Computed values

Task: estimate the HSE result for the (11-20) ordered Hg0.5Zn0.5Te surface [R3m, rhombohedral] (11.3 Å thick film).
Answer: calculated band gap 1.48 eV

Task: estimate the r²SCAN result for tantalum titanium vanadium carbide (Ta2TiVC4) [C2/m, monoclinic].
Answer: calculated band gap 0.00 eV

In experiments on undoped ScN (Fm-3m), the band gap is 0.9 eV.
Q: What does rSCAN give for a neutral H interstitial in B1 scandium nitride (32 atoms per supercell)?
A: The calculated widest gap near the Fermi level is 0.286 eV and the calculated gap between filled and empty levels is 0.000 eV.

Task: estimate the GGA-PBE result for Sc-site Ti in lithium scandium cobalt hydride (LiScCoH5) [P4/nmm, tetragonal] (sublattice concentration 1/4).
Answer: lattice constant a 4.464 Å, lattice constant c 6.534 Å, mean distance from the doped site to its 8 nearest neighbours 2.054 Å and change in volume per atom -2.541 %

Q: What does RPBE give for cesium rubidium calcium arsenide (Cs4RbCa2As3) [I4/mmm, tetragonal] (remark: doubtful: it includes the strain energy of another functional's geometry)?
A: The energy of mixing from Rb5Ca2As3 and Cs5Ca2As3 in the I4/mmm structure is 1.829 meV/atom.

Q: What does rev-vdW-DF2 give for the (100) orthorhombic PdSn surface (12.3 Å thick film) (remark: doubtful)?
A: The density of states within about 0.2 eV of the Fermi level is 0.405 states/eV per atom.

Q: What does r²SCAN give for the (110) NaLiSiH6 surface [F-43m, cubic] (7.5 Å thick film)?
A: The electron affinity is 2.56 eV.

Experimentally, TiO2 (brookite, Pbca) has a mean surface energy of 1 J/m² (calorimetry).
Q: What does MACE-MPA-0 (machine-learned potential) give for the (010) face of brookite (titanium dioxide) (13.8 Å thick film)?
A: The surface energy is 0.76 J/m2.

Task: estimate the GGA-PBE result for hafnium trialuminide [C2/m, monoclinic].
Answer: density of states within about 0.4 eV of the Fermi level 0.273 states/eV per atom

Task: estimate the GGA-PBEsol result for a (111)-oriented film of silver (around 9 angstroms thick, outermost silver swapped out for copper).
Answer: density of states within about 0.2 eV of the Fermi level 0.300 states/eV per atom

Task: estimate the GGA-PBE result for Mo-site Bi (site 3 of 4) in ordered MoSe0.75Te1.25 [Pm, monoclinic] (sublattice concentration 1/8).
Answer: density of states within about 0.4 eV of the Fermi level 0.458 states/eV per atom

Q: What does GGA-PBEsol give for the (001) TiGeSi surface [C2/c, monoclinic] (6.5 Å thick film)?
A: The mean distance to the nearest neighbour is 2.574 Å, the distance between the film's outermost nuclei is 4.671 Å and the shortest distance between two atoms is 2.491 Å.

Q: What does GGA-PBE give for lanthanum zinc oxide (LaZnO2) [P4/mmm, tetragonal]?
A: The density of states within about 0.4 eV of the Fermi level is 0.255 states/eV per atom.

Q: What does GGA-PBE give for ordered In0.75Al0.25N [Pm, monoclinic]?
A: The volume is 14.5 Å³/atom.

When AlN (P63mc) is measured, the band gap is 6.28 eV (wurtzite, 300 K).
Task: estimate the r²SCAN result for wurtzite AlN [P63mc].
Answer: calculated band gap 4.77 eV

Q: What does HSE06@PBE give for the (10-10) potassium aluminum molybdate surface [P-3m1, trigonal] (4.9 Å thick film)?
A: The calculated band gap is 1.99 eV.

Q: What does GGA-PBEsol give for the (010) MnP-type palladium monosilicide surface [Pnma, orthorhombic] (5.2 Å thick film)?
A: The surface energy is 1.55 J/m2.

Task: estimate the DFT-LDA result for Ti3CN2 [C2/m, monoclinic] (remark: doubtful: it includes the strain energy of another functional's geometry).
Answer: energy of formation -1.84 eV/atom

Task: estimate the GGA-PBE result for the (001) surface of HfSnO4 [P21/c] (5.4 Å film).
Answer: surface energy 1.21 J/m2

Task: estimate the GGA-PBEsol result for Sb-site Te in ordered AlSb0.75As0.25 [P-43m, cubic] (sublattice concentration 1/12).
Answer: lattice constant a 6.053 Å, mean distance from the doped site to its 4 nearest neighbours 2.737 Å and change in volume per atom 0.322 %

Q: What does r²SCAN give for the (11-20) intermetallic ZnSnBi2 surface [R3m, rhombohedral] (4.6 Å thick film) (remark: doubtful: it includes the strain energy of another functional's geometry)?
A: The surface energy is 0.35 J/m2.

Q: What does PBE+D3(BJ) give for a nanosheet of lead tetrafluoride [I4/mmm, tetragonal] (3L) (remark: doubtful)?
A: The hole mass (harmonic mean over directions) is 5.375 m_e.

Task: estimate the r²SCAN+rVV10 result for Sb-site Bi (site 3 of 4) in ordered GeSb2Se0.5Te3.5 [P1, triclinic] (sublattice concentration 1/8).
Answer: lattice constant a 4.223 Å, lattice constant b 7.303 Å, lattice constant c 14.16 Å, mean distance from the doped site to its 6 nearest neighbours 3.099 Å and change in volume per atom 0.633 %

Task: estimate the GGA-PBE result for a neutral O interstitial in Cu2O [Pn-3m] (24-atom cell, O-rich).
Answer: defect formation energy 0.23 eV

Task: estimate the GGA-PBEsol result for a (100)-oriented film of tricopper silicide (around 7 angstroms thick, outermost copper swapped out for silver).
Answer: density of states within about 0.2 eV of the Fermi level 0.360 states/eV per atom

As measured, bulk PbF2 (cubic, Fm-3m) has a band gap of 5.0 eV.
Q: What does PBE0@PBE give for the (010) cotunnite-type lead fluoride surface (5.8 Å thick film)?
A: The calculated band gap is 6.47 eV.

Q: What does LAK give for ordered Ta0.75Nb0.25C [I4/mmm, tetragonal]?
A: The density of states within about 0.4 eV of the Fermi level is 0.298 states/eV per atom.

Q: What does GGA-PBEsol give for Al-site Zn (site 3 of 3) in indium aluminum antimonide (InAl5Sb6) [P2, monoclinic] (sublattice concentration 1/10)?
A: The substitution energy is 0.52 eV.

Q: What does r²SCAN give for Mn-site Fe in rutile-type manganese(II) fluoride (sublattice concentration 1/8)?
A: The net spin moment of the cell is 1 μB and the largest spin moment on one atom is 4.603 μB.

Task: estimate the r²SCAN result for the (0001) lutetium oxyfluoride surface [R-3m, rhombohedral] (6.2 Å thick film).
Answer: ionization energy 6.74 eV

Q: What does GGA-PBEsol give for Co-site Al (6-fold site) in hafnium cobalt germanide (Hf4Co7Ge6) [Im-3m, cubic] (sublattice concentration 1/14)?
A: The substitution energy is 2.05 eV.

Q: What does rSCAN give for a (11-20)-oriented film of ordered In0.5Ga0.5N (≈8-Å-thick layer with the outermost In substituted by Bi, indices in the ordered crystal's lattice basis)?
A: The electron affinity is 3.16 eV.